DFT results

Formula, Space group, Theory, Result, measured
Rb2(OH)2·H2O, "Amm2, orthorhombic", r2SCAN+rVV10, calculated least direct gap 4.52 eV, -
monoclinic lithium metatitanate, -, r2SCANh, calculated least direct gap 4.69 eV; density 3.48 g/cm³; energy above competing phases -56 meV/atom, density = 3.42 g/cm³
α-BaTi(PO4)2, -, DFT (r2SCAN), calculated least direct gap 3.17 eV, -
PtPoO4, "Pbcn, orthorhombic", r2SCAN+rVV10, calculated least direct gap 0.70 eV, -
Cs3Au3As2, R-3m, hybrid DFT (HSE06), calculated least direct gap 1.92 eV, -
FeHPO3 (iron(II) phosphite), "Pmn2_1, orthorhombic", r2SCAN+U, calculated least direct gap 3.27 eV, -
CoPa2O6, "Pbcn, orthorhombic", r2SCAN+U, calculated least direct gap 2.49 eV, -
Ba2SiO4 (barium orthosilicate), "Cmcm, orthorhombic", DFT (r2SCAN), calculated least direct gap 4.40 eV, -